Compound, Space group, Case, Theory, Remark, Result
GeSiCSn, #24, "neutral antisite Ge on the Sn sublattice, supercell size: 32 atoms, reference: pure elements", r²SCAN, -, energy of formation -0.26 eV
W7Mo5, #65, "neutral missing W atom (site 1 of 3), simulation box of 24 atoms", HSE, -, average DOS within approximately ±0.4 eV of the Fermi level 0.443 states/eV per atom
Ba2VSe4, #11, -, PET-OMat-S (machine-learned potential), -, bulk modulus B0 24 GPa
SrIr2SnSb(100) surface, #129, 8.8-Å-thick slab, HSE12s, doubtful: it includes the strain energy of another functional's geometry, surface energy σ 0.95 J m-2